Computed values

* monoclinic Sb$_{4}$Se$_{4}$TeS in P2/m, biaxially strained by -1% in the (001) plane: HSE06+D3(BJ) calculated electronic band gap 0.16 eV
* rhombohedral CdAt$_{2}$ in R-3m, at 0.5 GPa: HSE06+D3 calculated electronic band gap 2.17 eV
* cubic NbCoCuAl in F-43m: r²SCAN bulk modulus 194 GPa
* HfTiGe2O8 in Cmmm: OFR2 (remark: doubtful: it includes the strain energy of another functional's geometry) enthalpy of formation -2.53 eV per atom